HSE gives a F atom occupying a S lattice site in InPS4 (I-4) a (−1/+1) charge transition level above the VBM of 2.16 eV and a (−1/+1) charge transition level below the CBM of 1.34 eV.
r2SCAN with HSE06 band edges gives a Ni atom occupying a Nb lattice site in Sr4AlNbO8 (P21/c) a (0/+1) charge transition level above the VBM of 0.95 eV, a (0/+1) charge transition level below the CBM of 3.66 eV, a (−1/0) charge transition level above the VBM of 1.03 eV, a (−1/0) charge transition level below the CBM of 3.57 eV, a (−2/−1) charge transition level above the VBM of 2.56 eV and a (−2/−1) charge transition level below the CBM of 2.05 eV.
HSE predicts that a Ge-site vacancy in Ca4GeN4 (P21/c) has a (−2/−1) charge transition level above the VBM of 2.34 eV and a (−2/−1) charge transition level below the CBM of 0.12 eV.
r2SCAN with HSE06 band edges gives an O-site vacancy in monoclinic rubidium tantalate (C2/m) (site multiplicity 4, Wyckoff letter i, coordinates 0.12, 0, 0.45) a (+1/+2) charge transition level above the VBM of 3.73 eV, a (+1/+2) charge transition level below the CBM of 1.40 eV, a (0/+1) charge transition level above the VBM of 4.07 eV and a (0/+1) charge transition level below the CBM of 1.07 eV.
DD-RSH-CAM gives Sb on Te's site in BaTeS3 (Pnma) (remark: further charges may be stable) a (−1/+1) charge transition level above the VBM of 1.28 eV and a (−1/+1) charge transition level below the CBM of 1.85 eV.
r2SCAN with HSE06 band edges predicts that a native O interstitial in 2H-copper aluminum oxide (remark: further charges may be stable) has a (−1/0) charge transition level above the VBM of 2.11 eV, a (−1/0) charge transition level below the CBM of 1.39 eV, a (−2/−1) charge transition level above the VBM of 2.53 eV and a (−2/−1) charge transition level below the CBM of 0.96 eV.
r2SCAN with HSE06 band edges predicts that Ca on Ga's site in Ca6GaN5 (P63/mcm) has a (+2/+3) charge transition level above the VBM of 0.20 eV, a (+2/+3) charge transition level below the CBM of 1.43 eV, a (0/+2) charge transition level above the VBM of 0.80 eV, a (0/+2) charge transition level below the CBM of 0.83 eV, a (−1/0) charge transition level above the VBM of 0.82 eV and a (−1/0) charge transition level below the CBM of 0.81 eV.
DD-RSH-CAM gives an O-site vacancy in Zn2AlO2N (Cmc21) (remark: further charges may be stable) a (+1/+2) charge transition level above the VBM of 2.31 eV, a (+1/+2) charge transition level below the CBM of 2.10 eV, a (0/+1) charge transition level above the VBM of 2.41 eV and a (0/+1) charge transition level below the CBM of 2.00 eV.
r2SCAN+rVV10 with HSE06 band edges predicts that a F atom occupying a Te lattice site in ordered Mg0.25Hg0.5Cd0.25Te (I-42m) has a (−1/+1) charge transition level above the VBM of 0.90 eV and a (−1/+1) charge transition level below the CBM of 0.22 eV.
HSE gives Mg on Hf's site next to S on O's site in monoclinic HfO2 (P21/c) a (0/+2) charge transition level above the VBM of 2.53 eV, a (0/+2) charge transition level below the CBM of 3.16 eV, a (−2/0) charge transition level above the VBM of 2.60 eV and a (−2/0) charge transition level below the CBM of 3.09 eV.
r2SCAN with HSE06 band edges gives a Cl-on-S antisite in CdSbS2Cl (Pnma) (direct coordinates 0.24 0.25 0.33, Wyckoff symbol 4c) a (−1/+1) charge transition level above the VBM of 2.04 eV and a (−1/+1) charge transition level below the CBM of 0.37 eV.
HSE gives an interstitial Li atom in niobium pentoxide (P1) a (0/+1) charge transition level above the VBM of 3.04 eV and a (0/+1) charge transition level below the CBM of 0.01 eV.
PBE0 gives the complex formed by a Ge atom occupying an Y lattice site and a N atom occupying an O lattice site in cubic yttrium oxide (Ia-3) (remark: some electrons of Ge_Y–N_O(-3) may be the host's own) a (−3/−2) charge transition level above the VBM of 5.88 eV.
r2SCAN with HSE06 band edges predicts that interstitial Ag in wurtzite GaN (P63mc) (remark: further charges may be stable) has a (0/+1) charge transition level above the VBM of 3.17 eV and a (0/+1) charge transition level below the CBM of 0.03 eV.
HSE predicts that an O atom occupying a N lattice site in w-boron nitride (P63mc) has a (−1/+1) charge transition level above the VBM of 5.20 eV and a (−1/+1) charge transition level below the CBM of 1.33 eV.
r2SCAN with HSE06 band edges predicts that a P atom occupying a N lattice site in hafnium(IV) nitride (C2/m) (site multiplicity 4, Wyckoff letter i, coordinates 0.38, 0, 0.11) (remark: further charges may be stable) has a (0/+4) charge transition level above the VBM of 1.20 eV and a (0/+4) charge transition level below the CBM of 0.68 eV.
HSE predicts that Sn on C's site next to Sn on C's site in C (Fd-3m) (remark: Sn_C–Sn_C(+1) may not be converged; Sn_C–Sn_C(0) may not be converged) has a (0/+1) charge transition level above the VBM of 2.06 eV and a (0/+1) charge transition level below the CBM of 3.25 eV.
r2SCAN with HSE06 band edges gives a Cd-on-Ge antisite in cadmium germanium nitride (I-42d) a (−2/−1) charge transition level above the VBM of 1.64 eV and a (−2/−1) charge transition level below the CBM of 0.38 eV.
HSE predicts that a La-site vacancy in hexagonal lanthanum oxide (remark: the host may rearrange around v_La(-1)) has a (−3/−1) charge transition level above the VBM of 1.54 eV and a (−3/−1) charge transition level below the CBM of 3.77 eV.
HSE gives a Si atom occupying a vanadium lattice site in beta-silver metavanadate (Cm) (crystallographic site 2a located at 0.87, 0, 0.3) a (0/+1) charge transition level above the VBM of 0.67 eV, a (0/+1) charge transition level below the CBM of 2.19 eV, a (−1/0) charge transition level above the VBM of 0.80 eV and a (−1/0) charge transition level below the CBM of 2.06 eV.
PBE0 gives the complex formed by a C atom occupying an O lattice site and a N atom occupying an O lattice site in monoclinic zirconia (remark: a level of C_O–N_O may be missing) a (+3/+5) charge transition level above the VBM of 2.87 eV, a (+2/+3) charge transition level above the VBM of 3.37 eV, a (+1/+2) charge transition level above the VBM of 3.60 eV and a (−3/+1) charge transition level above the VBM of 4.02 eV.
r2SCAN+rVV10 with HSE06 band edges gives F on S's site in Ag2SnSe2S (Cmc21) a (−1/+1) charge transition level above the VBM of 0.32 eV and a (−1/+1) charge transition level below the CBM of 0.50 eV.
DD-RSH-CAM gives S on Ge's site in GeSiS3 (P21/c) a (0/+2) charge transition level above the VBM of 0.53 eV, a (0/+2) charge transition level below the CBM of 2.75 eV, a (−4/0) charge transition level above the VBM of 2.00 eV and a (−4/0) charge transition level below the CBM of 1.27 eV.
r2SCAN with HSE06 band edges gives a Cu-site vacancy in Cu2GaBS4 (I-4) (direct coordinates 0 0.5 0.25, Wyckoff symbol 2c) a (−1/0) charge transition level above the VBM of 0.17 eV and a (−1/0) charge transition level below the CBM of 2.91 eV.